First-principles data

HSE06 predicts that tetragonal RbLaBe4N4 (space group P4/nbm, #125) has a computed band-gap energy of 2.8 eV.
HSE06 predicts that NaNbB2O6 (space group P21) has a computed band-gap energy of 5.1 eV.
HSE06 gives trigonal thallium(I) selenite (space group P-3m1, #164) a computed band-gap energy of 3.2 eV.
r2SCAN+rVV10 gives K3OCl (space group Pnma) a computed band-gap energy of 1.5 eV.
DD-r2SCANH with spin-orbit coupling predicts that triclinic Cu5In2Al3O10 (space group P-1, #2) has a computed band-gap energy of 3.1 eV.
r2SCAN gives orthorhombic Ni4GeP (space group Pmc21, #26) a computed band-gap energy of 0.0 eV.
r2SCAN predicts that rhombohedral Na2Cd(CO3)2 (space group R-3, #148) has a computed band-gap energy of 3.7 eV.
HSE06 gives rhombohedral cadmium(II) iodide (space group R-3m, #166) a computed band-gap energy of 3.2 eV. Experiment gives CdI2 (phase not stated) a band gap of 3.48 eV.